Computed values

DFT-LDA predicts that ScBiAl2O6 (P4/mmm) has a Voigt–Reuss–Hill shear modulus of 133.9 GPa, an E_VRH of 334.7 GPa, an elastic modulus C11 of 394.0 GPa, an elastic modulus C12 of 147.4 GPa and an elastic modulus C13 of 132.3 GPa.